Simulation summary

YGaGe (P3m1); SevenNet-l3i5 (machine-learned potential); volume: 21.2 A^3/atom
monoclinic Mg2Cu2HfSiO8 (C2/m, No. 12); PBEsol+DMFT; largest persistent d-electron local moment in the paramagnet: 0.958 μ_B; highest instantaneous on-site magnetic moment of the d electrons: 0.984 μ_B
tetragonal La2Pd4Ge3As (P4mm, No. 99), V(La)⁰ defect (next to 8 Ge and 8 Pd), pure-element reservoirs, 30-atom supercell; DFT-HSE06 (remark: doubtful: it includes the strain energy of another functional's geometry); formation enthalpy: 5.11 eV
orthorhombic FePtPd2Ni4 (Pmmm, No. 47), Fe(Pt)⁰ defect, pure-element reservoirs, 32-atom supercell; PET-OMat-S (machine-learned potential); formation enthalpy: -0.02 eV
monoclinic MgZr3Ir2NiAlGa (Pm, No. 6); DFT-r2SCAN; formation energy per atom: -0.76 eV/atom
rhombohedral Y5N (R-3m, No. 166); WC; electronic DOS in a window of about ±0.2 eV centered on the Fermi energy: 1.019 states/eV per atom
tetragonal YNiAl5 (P4/mmm, No. 123); DFT-PBEsol; electronic DOS in a window of about ±0.4 eV centered on the Fermi energy: 0.330 states/eV per atom; shear modulus (VRH average): 69.80 GPa; Young's modulus (Voigt–Reuss–Hill average): 168.8 GPa; single-crystal elastic constant C11: 211.1 GPa; single-crystal elastic constant C12: 34.27 GPa; single-crystal elastic constant C13: 42.11 GPa
SrRuFeO6 (P312); DFT-PBEsol (remark: doubtful); net magnetic moment μ: 0.01 μ_B/atom
La6GeTe5 (C2/m), (010) surface, 13.5 Å film; DFT-PBEsol; specific surface energy: 0.73 J/m^2
rhombohedral LaPdAg2In4 (R-3m, No. 166); MACE-MPA-0 (machine-learned potential); single-crystal elastic constant C44: 15.87 GPa; Hill-averaged Poisson ratio: 0.380; longitudinal sound velocity vl (polycrystalline): 3.152 km/s; speed of sound (shear waves, polycrystal): 1.388 km/s; Debye characteristic temperature from elastic data: 164.0 K
hexagonal WNi3 (P6_3/mmc, No. 194); DFT-HSE06; electronic DOS in a window of about ±0.2 eV centered on the Fermi energy: 0.563 states/eV per atom
Cu4Zn2SnGeSe8 (C2); DFT-r2SCAN; volume: 22.5 A^3/atom